Q: What does HSE06 hybrid DFT give for gold substituting for mercury (Au_Hg) (site 1 of 3) in monoclinic BeHg5Te6 (No. 8) (1 in 15)?
A: The energy of substitution is 0.89 eV.

Q: What does HSE06 hybrid DFT give for gold substituting for indium (Au_In) (site 1 of 2) in c-In2O3 (1 in 16) (remark: doubtful: it includes the strain energy of another functional's geometry)?
A: The energy of substitution is 5.68 eV.

Q: What does r2SCAN+D3(BJ) give for arsenic substituting for sulfur (As_S) (next to 3 Ca and 3 Sb) in rhombohedral Ca3S4Sb2Te2 (No. 166) (1 in 16)?
A: The energy of substitution is 2.04 eV.

Task: estimate the r2SCAN+D3(BJ) result for magnesium substituting for sodium (Mg_Na) (6-fold site) in monoclinic Fr2I5Na3 (No. 12) (1 in 9) (remark: doubtful: it includes the strain energy of another functional's geometry).
Answer: energy of substitution 2.54 eV